crystal	space group	theory	volume [Å³ per atom]
InGaN2	P-4, #81	DFT-r2SCAN	13.3